Computed values

[r2SCAN with HSE06 band edges] SrGa2As2O7 [R32], F on O's site, site 3b at 0 0 0.5 (remark: The perfect crystal gains by a distortion that a defect or a carrier set off in another calculation, so it is probably unstable at 0 K, and these numbers are for the undistorted form): trap level E_t − E_v (+/-) = 3.23 eV, trap depth E_c − E_t (+/-) = 2.15 eV
[r2SCAN with HSE06 band edges] YBiO₃ [R3c], Pb at the Bi position (Pb_{Bi}), growth conditions most conducive to defect formation (remark: further charges may be stable): defect formation energy at the valence band maximum (q = -1) = 1.95 eV
[r2SCAN meta-GGA] Sr₅Ag₂Zn [I4/mcm], (101) face, top layer half a plane of Sr, then Sr and Ag: directionally averaged tensile surface stress = 0.4 N/m
[r2SCAN with HSE06 band edges] LaTa₃O₉ [C2/m], W at the Ta position (W_{Ta}), on the 4i (0.25, 0, 0.73) site (remark: further charges may be stable): unpaired electron number in the q = +1 state = 0.00, unpaired electron number in the q = 0 state = 1
[r2SCAN+rVV10 with HSE06 band edges] Bi₂O₂Se (bismuth oxyselenide) [C2/c], Se interstitial (Seᵢ), growth conditions most conducive to defect formation (remark: further charges may be stable): formation energy (E_F = E_g/2) = 1.63 eV
[r2SCAN with HSE06 band edges] cubic scandia [Ia3̄], Mg at an interstitial site (Mgᵢ), growth conditions most conducive to defect formation (remark: further charges may be stable): formation energy (E_F = E_g/2) = -0.07 eV
[r2SCAN meta-GGA] Co₇NiSi₁₆ [Fm3̄m], dilute B at the Si position (B_{Si}) (remark: with a chemical potential of -0.25 eV for the replaced atom): enthalpy of solution from the pure element = 1.74 eV
[r2SCAN meta-GGA] InP (indium phosphide), Si–H defect pair (Si_{In}–Hᵢ): trap level E_t − E_v (2+/0) = 0.49 eV
[r2SCAN with HSE06 band edges] Sr₂CaO₃ [P3̄m1], O vacancy (V_{O}), 2d (1/3, 2/3, z) with z = 0.85 (remark: further charges may be stable): 0–0 transition energy for electron capture starting from charge state +2 = 2.61 eV, Franck–Condon shift for electron capture at charge +2 = 0.80 eV, ⟨ħω⟩ (e⁻ capture, initial q = +2) = 49 meV, Huang–Rhys factor S (lower bound, electron capture, q = +2) = 16.5, classical electron capture barrier for charge state +2 = 1.01 eV, free-to-bound emission peak (radiative electron capture, initial q = +2) = 1.80 eV
[r2SCAN with HSE06 band edges] chalcopyrite-type zinc germanium phosphide, P-on-Ge antisite (P_{Ge}): trap level E_t − E_v (+/0) = 1.50 eV, trap depth E_c − E_t (+/0) = 0.39 eV, trap level E_t − E_v (0/-) = 1.69 eV, trap depth E_c − E_t (0/-) = 0.20 eV
[r2SCAN meta-GGA] SrCaPd₂Sn₄ [Amm2], (010) face, top layer SrCaPd₂Sn₄, then SrCaPd₂Sn₄: directionally averaged tensile surface stress = 1.4 N/m
[HSE06 hybrid DFT] Sr3GeO5 [P4/ncc], Sr vacancy, site 8f at 0.06 0.94 0.25: trap level E_t − E_v (0/-) = 0.52 eV, trap depth E_c − E_t (0/-) = 4.11 eV, trap level E_t − E_v (-/2-) = 1.08 eV, trap depth E_c − E_t (-/2-) = 3.55 eV